| Crystal | Symmetry | Case | Functional | Remark | Result |
|---|---|---|---|---|---|
| CuSnTe2 | R-3m | - | rSCAN | - | density of states within about 0.2 eV of the Fermi energy 0.328 states/eV per atom; Fermi-surface average of vF 8.077 10⁵ m/s |
| Ba2HfTiRh2Sb4 | C222 | - | mBEEF | - | density of states within about 0.2 eV of the Fermi energy 0.448 states/eV per atom |
| RuSi2 | I4/mcm | - | r²SCAN | - | density of states within about 0.2 eV of the Fermi energy 0.401 states/eV per atom |
| Ni2Ag3 | R-3m | - | HSE06 | - | density of states within about 0.2 eV of the Fermi energy 0.232 states/eV per atom; spin polarisation of the electronic states near the Fermi level -3.90 % |
| Mo3Rh | P63/mmc | on the lattice of Ru3Rh | r2SCAN+SOC | - | density of states within about 0.2 eV of the Fermi energy 1.122 states/eV per atom |
| Pd8Te | I4/mmm | +1% strain applied along the [001] axis | optB88-vdW | - | density of states within about 0.2 eV of the Fermi energy 1.054 states/eV per atom |
| Ni5Li | P4/mmm | - | HSEsol | - | density of states within about 0.2 eV of the Fermi energy 0.403 states/eV per atom; spin polarisation of the electronic states near the Fermi level -46.50 %; largest atomic spin magnetic moment 0.993 μB |
| Cu7Sn | Fm-3m | - | HSE06 | - | density of states within about 0.2 eV of the Fermi energy 0.249 states/eV per atom; Hill shear modulus 45.42 GPa; isotropic Young's modulus in the Voigt–Reuss–Hill (VRH) scheme 120.8 GPa; elastic constant C11 144.9 GPa; elastic constant C12 104.8 GPa; elastic constant C44 77.75 GPa |
| Mo3Rh5 | Amm2 | - | r2SCAN+SOC | doubtful: the average over energy may be far from the value at the Fermi level itself, and can even change the other way | density of states within about 0.2 eV of the Fermi energy 0.794 states/eV per atom |
| MgZrCo | Cmcm | - | r2SCAN+rVV10 | - | density of states within about 0.2 eV of the Fermi energy 0.619 states/eV per atom |
| HfSiCSn | R3m | lattice fixed to that of GeSiCSn | HSE06 | - | density of states within about 0.2 eV of the Fermi energy 0.500 states/eV per atom; Fermi-surface average of vF 2.168 10⁵ m/s |
| Fe2CoPtNi2 | P4mm | (110) in-plane biaxial strain of -0.8% | r²SCAN | - | density of states within about 0.2 eV of the Fermi energy 0.804 states/eV per atom; spin polarisation of the electronic states near the Fermi level -64.06 %; largest atomic spin magnetic moment 3.049 μB; strain energy per atom 0.849 meV/atom; mean in-plane stress (negative in compression) -1.238 GPa |
| PtIn4 | Pm-3m | - | HISS+SOC | - | density of states within about 0.2 eV of the Fermi energy 0.443 states/eV per atom |
| YMn2Ga2 | I4/mmm | - | HSE06 | not the ground state | density of states within about 0.2 eV of the Fermi energy 0.520 states/eV per atom; spin polarisation of the electronic states near the Fermi level -7.35 %; elastic constant C11 56.90 GPa; elastic constant C12 88.84 GPa; elastic constant C13 60.33 GPa; elastic constant C33 118.9 GPa |
| NaPd3B | P6/mmm | - | r2SCAN+SOC | - | density of states within about 0.2 eV of the Fermi energy 0.196 states/eV per atom |
| ScTa3Ag4 | I4mm | - | HSE12 | - | density of states within about 0.2 eV of the Fermi energy 0.336 states/eV per atom |